DFT results

crystal & symmetry & case & functional & formation energy calculated with the BEEF-vdW functional [eV atom⁻¹] & BEEF-vdW ensemble spread in E_form [eV atom⁻¹] & spread of ΔE = E − E(competing-phase mixture) [meV/atom] & ensemble fraction with E < E(competing-phase mixture) [%] \\
\hline
B4C7Re2W7 & #187 & compare: mixture & BEEF-vdW & -0.167 & 0.121 & 3 & 0.00 \\